First-principles data

crystal & case & theory & remark & vertical separation between the closest atomic planes of neighboring layers [Å] \\
\hline
180°-twisted HfS$_2$ bilayer with AbC AcB stacking & P = 2 GPa along the layer normal, ABC notation starting at the bottom, uppercase for anion sites & optB86b-vdW & not checked against measurements; sensitive to the choice of valence shells & 2.805 \\